- Ga4AsSb3 in Fmm2: PBE enthalpy of formation -0.2 eV per atom
- Ca3GeS in Pm-3m: MACE-MPA-0 (machine-learned potential) enthalpy of formation -0.9 eV per atom
- TiSSe in Imm2: PBE+D3(BJ) enthalpy of formation -1.1 eV per atom
- FeZrO3 in R-3: PBEsol (remark: not the ground state) enthalpy of formation -2.4 eV per atom
- Sr2HfSnO6 in I4/m: PBE (remark: doubtful: it includes the strain energy of another functional's geometry) enthalpy of formation -2.8 eV per atom
- Ti2HfPb3O9 in Cm: SevenNet-l3i5+D3(BJ) (machine-learned potential) enthalpy of formation -2.5 eV per atom
- GaIn2AsSb2 in P3m1: optB86b-vdW enthalpy of formation -0.1 eV per atom
- Ta2AlLaS8 in Cm: r2SCAN+rVV10 enthalpy of formation -1.4 eV per atom
- SnMgSc2O6 in P-6m2: PBEsol enthalpy of formation -2.7 eV per atom
- GeZnO2 in P-4m2: revTPSS (remark: doubtful: it includes the strain energy of another functional's geometry) enthalpy of formation -0.9 eV per atom
- Al2YLaO6 in R32: r²SCAN (remark: doubtful: it includes the strain energy of another functional's geometry) enthalpy of formation -3.7 eV per atom
- TiHfC2 in P3m1: PBE (remark: doubtful: it includes the strain energy of another functional's geometry) enthalpy of formation -0.6 eV per atom
- Pb4Zn4CoSc2 in Pmm2: SevenNet-l3i5 (machine-learned potential) enthalpy of formation -0.1 eV per atom
- NbMo3S5Se3 in P3m1: rev-vdW-DF2 enthalpy of formation -0.9 eV per atom
- Zn2Cd3Mg3S8 in C2/m: LDA (remark: doubtful: it includes the strain energy of another functional's geometry) enthalpy of formation -1.0 eV per atom
- ZnPbPAs in P3m1: PBE+D3 enthalpy of formation 0.0 eV per atom